Calculated properties

formula & system & theory & remark & result \\
\hline
clean W(110) & reaction Mo(NtBu)2(NMe2)2 → Mo(NtBu)2(NMe2)* + NMe2* (Mo(NtBu)2(NMe2)2 = bis(tert-butylimido)bis(dimethylamido)molybdenum) at a full inhibitor layer of pyridine (bound by pyridine → C5H4N* + ½ H2; 4.7 per nm²), slab cell with a surface area of 1.48 nm² & optB88-vdW//r²SCAN+rVV10 & not checked against measurements; a structure isn't fully relaxed; from a constrained structure, not a true saddle & E_TS relative to the separated reactants 6.67 eV; activation energy E_a referenced to the adsorbed state 7.64 eV; increase in TS energy caused by the inhibitor, relative to the uninhibited surface, each at its best site 11.47 eV \\
Co(CH2CHCH2)(CO)3(ads) on CoSi(100) with Co/Si termination & - & rev-vdW-DF2 & some starts fell apart, so it may be short-lived & nearest-neighbour Co_ads–Si_surf distance 2.16 Å; shortest Co-Co bond length at the adsorbate/surface interface 2.65 Å; nearest-neighbour C_ads–Co_surf distance 1.80 Å; nearest-neighbour C_ads–Si_surf distance 2.31 Å; nearest-neighbour O_ads–Si_surf distance 1.84 Å; max. Co-C bond length (adsorbate) 2.27 Å \\
(2×1) phase of H-covered Si(001) & reaction GaCl3(g) + H* → GaCl2* + HCl(g) (exchange with a surface group; the two bonds swap partners) at a surface Ge atom next to Ge, lateral cell area of 2.36 nm² & r²SCAN+rVV10 & - & d(Ga–Ge) at the TS (bond formed) 2.54 Å; d(Cl–H) at the TS (bond formed) 1.62 Å; TS bond length of the Ge–H bond that is cleaved 1.92 Å; TS bond length of the Ga–Cl bond that is cleaved 2.39 Å; minimum possible magnitude of the imaginary frequency at the saddle point 777 cm-1 \\
bare Ru(0001) & reaction HfCl4 → HfCl3* + Cl* at a full inhibitor layer of benzotriazole (bound by benzotriazole → C6H5N3*; 1.9 per nm²), less one molecule per cell,, 1.57 nm² cell, gas at 10 Pa & transition-state theory on r²SCAN+rVV10 & not checked against measurements; the product can fall back, so it assumes a further step that takes 1 s; with estimated vibrations & log10 of the net rate per site in s⁻¹ at 150 °C, ignoring competing reactions -0.4; log10 of the net rate per site in s⁻¹ at 250 °C, ignoring competing reactions -0.2; log10 of the net rate per site in s⁻¹ at 350 °C, ignoring competing reactions 0.0 \\
amorphous InGaZnO4 quenched at 270 K/ps & H atom (neighbours Ga at 1.70 Å (which has 4 O), In at 1.98 Å (5 O); nearest O at 2.39 and 2.56 Å) at an O vacancy holding two H (charge 0; as two H on metals; the missing O was bonded to 2 In and 2 Ga; nearest metals Ga at 1.8 Å, In at 2.1 Å, Ga at 2.4 Å, In at 2.5 Å and In at 3.6 Å) & LAK on r²SCAN geometries & such values missed their lab check, which had only other elements; a learned potential made the glass & quadrupolar coupling C_Q(²H) 0.073 MHz; EFG tensor asymmetry 0.07 \\
pristine anatase TiO2(101) & Br atom (bonded to Ti of the surface; accepting an H bond from O) of reacted HBr (split into Br (on Ti) and H (on O)), coverage 0.86 × 10¹⁴ cm⁻² & PBEsol ΔSCF on r²SCAN+rVV10 geometries & its lab check passed, but had no case like this; other products may be lower & Br 3d5/2 binding energy (referenced to the vacuum level of the adsorbate-free surface, calibrated to one measured line) 73.66 eV \\
gas-phase ligand exchange WH2Cp2 + SiH2Cl2 → WHCp2Cl + SiH3Cl & - & r²SCAN-D4//ωB97X-D3(BJ) & not checked against measurements & enthalpy change from reactants to products at 298 K 28.9 kJ/mol \\
CHCHCCC(ads) on NiSi(111) with Ni/Si termination & - & RPBE//rev-vdW-DF2 & the same calculation in rev-vdW-DF2 missed its lab check & formation energy with CH4(g) and H2(g) as reference states 8.53 eV \\
amorphous InGaZnO_x (In/Ga/Zn molar ratio 2/1/3) & O atom (neighbours Ga at 1.86 Å (which has 3 O), Zn at 2.02 Å (5 O), In at 2.39 Å (6 O), In at 2.41 Å (6 O); 2.91 Å from the defect) at an O vacancy (charge +1; the missing O was bonded to 1 In, 1 Ga and 2 Zn; nearest metals Ga at 1.8 Å, Zn at 2.2 Å, Zn at 2.3 Å, In at 2.5 Å and Zn at 3.5 Å) & HSE06 on r²SCAN geometries & not checked against measurements; a learned potential made the glass; this form is never the stable one in HSE06 & A_iso(¹⁷O) -37.0 MHz; ¹⁷O hyperfine tensor eigenvalue closest to zero -25.7 MHz; principal ¹⁷O HFCC (middle in magnitude) -25.9 MHz; ¹⁷O hyperfine principal value (largest in magnitude) -59.2 MHz \\
gaseous CoCl2(py) & py: pyridine & ωB97M(2)//PBE0-D3(BJ) & - & quartet → BS doublet spin-state energy ΔE 66.2 kJ/mol \\
an interstitial O2 molecule in amorphous In-Ga-Zn oxide (In:Ga:Zn = 1:3:2) & at a site beside a void where it rests at charge 0 as a triplet O2 molecule, with O bonded to no metal, and O bonded to no metal & HSE06 (relaxed in HSE06) & a learned potential made the glass; not checked against measurements, and a related check on crystals missed; one site in one model & effective two-electron correlation energy (U_eff) -0.02 eV \\
system of two uncharged Cs atoms in free space & spin treatment: unrestricted, state: lowest found & scalar-relativistic r²SCAN & - & net number of unpaired electrons at 0.8 Å 6; net number of unpaired electrons at 0.9 Å 4; net number of unpaired electrons at 1 Å 2; net number of unpaired electrons at 1.1 Å 0.00; net number of unpaired electrons at 1.2 Å 0.00; net number of unpaired electrons at 1.3 Å 0.00 \\
fluorosilicate glass (SiOF) with 7% F (modelled as Si36F8O68) & one N2 molecule, at one cell's bottleneck, in a ring of 8 Si and 8 O atoms, centred 2.42 Å from the nearest atom of the undisturbed glass, closest contact N to O 2.73 Å & r²SCAN+rVV10 & not checked against measurements; the glass is a bond-switching model & permeation energy barrier ΔE_perm (top of the easiest pathway through the glass, with the free gas as zero) 0.28 eV; migration energy E_m (deepest site to the peak of the lowest-barrier path across the glass) 0.56 eV; ΔE_ZPE for the barrier to permeation 0.04 eV \\
gaseous Ni(OAc) & name: (acetato)nickel & binary-encounter-Bethe (BEB) theory on Hartree-Fock orbitals with an ωB97M-V threshold & not checked against measurements; Hartree-Fock's electronic state may differ from DFT's & total electron-impact ionization cross section at 70 eV 9.83 Å²; total electron-impact ionization cross section at 100 eV 10.3 Å²; total electron-impact ionization cross section at 200 eV 9.23 Å²; total electron-impact ionization cross section at 500 eV 6.13 Å²; total electron-impact ionization cross section at 1000 eV 3.93 Å² \\
gas-phase dissociative electron attachment e⁻ + BMe2(OEt) → BMe(OEt)⁻ + CH3 & - & B2GP-PLYP-D3(BJ)//ωB97X-D3(BJ) & not checked against measurements & thermochemical threshold at 0 K 4.21 eV \\
cleavage of hydrogen from surface-bound AlH2(CH3), with AlH(CH3) and H both staying adsorbed, on Al3Ta(110) terminated by aluminum & - & optB88-vdW//rev-vdW-DF2 & the same calculation in rev-vdW-DF2 missed its lab check; the top lies below the separated reactants or products & activation energy (E_a) relative to the adsorbed reactant state 0.69 eV; TS energy vs. gas-phase reactant -1.44 eV \\
SiH4* + F* → SiH3* + HF* on Si-terminated TaSi2(10-12) & - & harmonic transition-state theory on rev-vdW-DF2 & this method missed its lab check on barriers; the surface itself rearranges; the barrier may be far too high, as the path may not begin at the reactant's lowest pose & log10 of the forward rate constant in site⁻¹ s⁻¹ at 200 °C and unit coverages -2.9; log10 of the forward rate constant in site⁻¹ s⁻¹ at 300 °C and unit coverages -0.1; log10 of the forward rate constant in site⁻¹ s⁻¹ at 400 °C and unit coverages 1.9; log10 of the reverse rate coefficient in s⁻¹ per surface site at 300 °C, for unit coverages of the reacting species 6.4 \\
rock salt AlN with Cr on 16.7% of the cation sites & stress-free, one quasi-random Al40Cr8N48 cell & r²SCAN+rVV10 & an electronic state is unsure & volume/cation 16.72 Å³; total magnetic moment of the cell (spin only, ferromagnetic initialization) 24 μ_B \\
amorphous SiO2 between W(110) electrodes with 1.8 more O per nm² & mean line of the regular Si atoms 3 to 5.5 Å from the metal in the amorphous SiO2 in a stack & PBEsol on r²SCAN geometries & one small model of the interface; the stack has a lower, rebuilt form; the frozen core made Si's shifts 12% too large in test molecules & σ of the initial-state Si 2p core-level shifts over atoms 0.13 eV \\
gaseous Ru(NH2)3 & name: triamidoruthenium & binary-encounter-Bethe (BEB) theory on Hartree-Fock orbitals with an ωB97M-V threshold & not checked against measurements; Hartree-Fock's electronic state may differ from DFT's & total electron-impact ionization cross section at 10 eV 0.208 Å²; total electron-impact ionization cross section at 12 eV 0.903 Å²; total electron-impact ionization cross section at 15 eV 2.38 Å²; total electron-impact ionization cross section at 20 eV 5.12 Å²; total electron-impact ionization cross section at 30 eV 9.01 Å²; total electron-impact ionization cross section at 50 eV 12.3 Å² \\
gaseous B(NH2) & name: amidoboron & PBE0-D3(BJ)//ωB97X-D3(BJ) & not checked against measurements & adiabatic ionisation energy 8.78 eV \\
m-phase HfO2 (P21/c) with a titanium content of 6.25% of all cations & polar-phase (111) in-plane lattice, ε_∥ = -3%, this phase in its lowest-energy epitaxial orientation, single quasirandom Hf30Ti2O64 supercell & PBEsol & not checked against measurements; the monoclinic phase is strongly distorted & ε_r^S (static, mean) 22.6; strain-clamped static permittivity along the film normal, long axis at ~55° and twofold axis at ~55° to the normal, normal within its acute angle 21.4; average high-frequency dielectric constant ε_∞ 5.07; minimum principal value of the static relative permittivity tensor at fixed strain 15.6; intermediate principal static κ at fixed strain 20.8; largest principal static relative permittivity ε^S 31.3 \\
amorphous HfAl2O5 & reaction Al-O + NH3 → Al-NH2 + H-O of one molecule with one Al-O bond, at one 1.83 Å bond picked for a low transition state and for a low product, with the attacked Al bonded to 4 O, and the leaving O to 2 Al and 1 Hf at angles of 109° and 132° to the bond & r²SCAN+rVV10 & this method missed its lab check on reaction energies; a learned potential made the glass; other bonds change too; the search is unsure in glasses with a metal & ΔE_rxn (vs. free molecule + empty glass, negative = favourable) -0.12 eV \\
O1 Zn1 & copper-on-zinc substitution next to a fluorine-on-oxygen substitution, charge-state-specific ground-state geometry & HSEsol & not checked against measurements & ΔV_rel (q = +1, E_F = E_V) 5.3 Å³; Ω_rel for q = +1 with E_F at the conduction-band minimum 7.6 Å³; rate of change of the formation energy with equibiaxial tensile strain in (001), charge +1, Fermi level at the top of the valence band -110 meV/%; rate of change of the formation energy with uniaxial-stress tensile strain along [100], q = +1, Fermi energy at the valence band edge, lowest value over orientations -42 meV/%; max. dE_f/dε over orientations (uniaxial stress ∥ [100], tensile ε > 0, q = +1, E_F = E_VBM) -24 meV/% \\
CH3O-covered Hf/N-terminated HfN(100) & lateral cell area: 1.03 nm² & optB88-vdW//rev-vdW-DF2 & not checked against measurements; lies above a mixture of thinner and denser layers in rev-vdW-DF2; the program warned about an electronic state & mean energy of formation per adspecies at a surface density of 2.9 nm⁻², relative to CH4(g), H2O(g) and H2(g) -1.01 eV; mean energy of formation per adspecies at a surface density of 3.9 nm⁻², relative to CH4(g), H2O(g) and H2(g) -1.01 eV; mean energy of formation per adspecies at a surface density of 5.8 nm⁻², relative to CH4(g), H2O(g) and H2(g) -1.04 eV \\
Co(0001) with adsorbed AlH2(N(CH3)3) & - & r²SCAN+rVV10//rev-vdW-DF2 & the same calculation in rev-vdW-DF2 missed its lab check & energy of formation from Al(s), CH4(g), NH3(g) and H2(g) 0.37 eV \\
a-InZnO (In:Zn = 2:1) & In atom (bonded to 6 O at 2.12 to 2.43 Å), defect-free, melt-quenched sample 2 & LAK on r²SCAN geometries & such values missed their lab check, which had only other elements; a learned potential made the glass & C_Q(¹¹⁵In) 286 MHz \\
the reaction CCHCH2CHCCCH2CO* → CH2CCCHCH2CHC* + CO* on Ir(111) & - & rev-vdW-DF2 & not checked against measurements & ΔE_rxn (species adsorbed separately) -0.54 eV \\
amorphous InGaZnO_x (In/Ga/Zn molar ratio 3/1/2) & O atom (bonded to 1 In and 4 Zn; 2.91 Å from the defect) at an O vacancy holding two H (charge +2; as one H on metal and a hydroxyl; the missing O was bonded to 2 In, 1 Ga and 1 Zn; nearest metals In at 2.0 Å, In at 2.2 Å, Ga at 2.2 Å, Zn at 2.9 Å and Ga at 3.4 Å) & r2SCAN & not checked against measurements; a learned potential made the glass; without the cell's charged background, about 0.2 eV higher per unit of positive charge; with the core hole its sign may differ & O 1s binding energy shift in the initial-state approximation, relative to the O mean in the pristine film -0.01 eV; initial-state contribution to the O 1s binding energy shift, referenced to the same atom with no defect present 0.07 eV \\
the aqueous oxidation of the Si-H bond of SiH2(SiH3)-H (a cluster model of silicon) by H2O2 & 3 further explicit waters, etchant at 1 mol/L, one-step oxidation & ωB97M-V/SMD//B3LYP-D4 & this method missed its lab check & G(reactant complex) − G(separated reactants) at 25 °C 29.7 kJ/mol; Gibbs energy of activation Δ‡G at 25 °C referenced to the separated reactants (Si–O and H–O bond making, Si–H and O–O bond breaking) 145.2 kJ/mol; ΔG_PC relative to isolated reactants (T = 25 °C) -389.3 kJ/mol \\
wurtzite AlN with Mg on 25% of the cation sites and W on 8.33% of the cation sites & stress-free, one quasi-random Al32Mg12W4N48 cell & PBEsol & the gap is narrow, which makes responses unsure & piezoelectrically stiffened longitudinal sound velocity along the c axis 8.10 km s⁻¹ \\
gaseous PFBr2⁻ & doublet, anion of: dibromofluorophosphine & ωB97X-D3(BJ) & - & harmonic wavenumber of normal mode 1 of 6 in order of increasing frequency 38 cm-1; harmonic wavenumber of normal mode 2 of 6 in order of increasing frequency 118 cm-1; harmonic wavenumber of normal mode 3 of 6 in order of increasing frequency 152 cm-1; harmonic wavenumber of normal mode 4 of 6 in order of increasing frequency 168 cm-1; harmonic wavenumber of normal mode 5 of 6 in order of increasing frequency 302 cm-1; harmonic wavenumber of normal mode 6 of 6 in order of increasing frequency 817 cm-1 \\